reduced-density amorphous InGaZnO₄ (ρ = 5.24 g cm⁻³), O atom (bonded to 1 In, 1 Ga and 1 Zn at 1.84 to 2.13 Å), pristine, quenched model 4 | r2SCAN with semicore states (remark: such values missed their lab check; a learned potential made the glass) | C_Q (e²qQ/h) of ¹⁷O: 4.10 MHz
m-HfO₂, Rh_Hf, total magnetic moment 1 μB for q = -4 and 0 μB for q = -5 | r2SCAN (remark: one charge is never the lowest (negative U); the host also self-traps holes; such barriers missed their lab check, and real ones can be far lower) | Marcus-theory energy barrier to hole capture, initial charge -5: 2.09 eV
(101) surface of α-cristobalite SiO₂ with 4.9 Q³ silanols/nm², band of the O-H stretch of OH bonded to Si (2 modes per cell) at the reacting site before the step O-H* + SiH3(NiPr2) → O-SiH3* + HNiPr2, supercell cross-section 1.6 nm² | PBEsol (remark: not checked against measurements) | per-cell infrared absorption intensity for light polarized normal to the surface: 3.4 km/mol
thermal ALD of Ru on Ru(0001) using sequential pulses of Ru(C₆H₆)(chd), HI and H₂, doses: 10 Pa for 2 s then 100 Pa for 10 s then 100 Pa for 10 s, with 5 s purges, chd: 1,3-cyclohexadiene | a mean-field microkinetic model on r2SCAN+rVV10//rev-vdW-DF2 (worse than guessing on published processes) (remark: this model missed its lab check; the model has no sink for the precursor's carbon, so any that stays limits growth; unlimited, CVD-like growth from an endless supply of gas, with solid C favoured) | net Ru atom uptake per ALD cycle at 100 °C: 110 atoms/nm²